CaLaNi2Ge4 (space group Amm2)
functional: DFT-r2SCAN
interband ε2 (3 eV): 12
interband ε2 (5 eV): 8.9

BaAuSn2 (space group Cmcm)
functional: DFT-r2SCAN
interband ε2 (3 eV): 13
interband ε2 (5 eV): 5.4

BaLaIr (space group R-3m)
functional: r2SCAN+rVV10
interband ε2 (3 eV): 11
interband ε2 (5 eV): 5.0

TaCuAu2 (space group P4mm)
functional: DFT-r2SCAN
interband ε2 (0.5 eV): 77
interband ε2 (0.75 eV): 58
interband ε2 (1 eV): 38
interband ε2 (1.25 eV): 30
interband ε2 (1.5 eV): 21
interband ε2 (2 eV): 16

Fe7Ni2 (space group P-3m1)
functional: DFT-r2SCAN
interband ε2 (0.5 eV): 31
interband ε2 (0.75 eV): 30
interband ε2 (1 eV): 31
interband ε2 (1.25 eV): 30
interband ε2 (1.5 eV): 25
interband ε2 (2 eV): 18

MgZn2Ga3 (space group Cmmm)
functional: DFT-r2SCAN
interband ε2 (0.5 eV): 104
interband ε2 (0.75 eV): 90
interband ε2 (1 eV): 53
interband ε2 (1.25 eV): 48
interband ε2 (1.5 eV): 40
interband ε2 (2 eV): 27

Th2Cd3Pb3 (space group Pmmm)
functional: DFT-r2SCAN
interband ε2 (3 eV): 12
interband ε2 (5 eV): 8.9

Y6Sb2AsTe3 (space group C2/m)
functional: r2SCAN+rVV10
interband ε2 (3 eV): 7.6
interband ε2 (5 eV): 10

La3Ni2RhSn3 (space group P-62m)
functional: DFT-r2SCAN
interband ε2 (3 eV): 15
interband ε2 (5 eV): 9.1

Ba3Ag2Sn9 (space group Immm)
functional: DFT-r2SCAN
interband ε2 (0.5 eV): 68
interband ε2 (0.75 eV): 35
interband ε2 (1 eV): 27
interband ε2 (1.25 eV): 26
interband ε2 (1.5 eV): 28
interband ε2 (2 eV): 23

Y4AuTeS2 (space group P2/m)
functional: DFT-r2SCAN
interband ε2 (0.5 eV): 36
interband ε2 (0.75 eV): 30
interband ε2 (1 eV): 29
interband ε2 (1.25 eV): 20
interband ε2 (1.5 eV): 15
interband ε2 (2 eV): 7.7

Rh2IrGe4 (space group C2/m)
functional: DFT-r2SCAN
interband ε2 (3 eV): 14
interband ε2 (5 eV): 12